{"formula": "Ac2O2Te", "sg": "I4/mmm", "xc": "DFT (r2SCAN)", "density ρ [g/cm³]": 8.24, "energy relative to competing phases [meV/atom]": -242, "cohesive energy [eV per atom]": 6.28}
{"formula": "6H-Ir₂CeBa₃O₉", "xc": "DFT (r2SCAN)", "density ρ [g/cm³]": 8.09, "cohesive energy [eV per atom]": 5.74}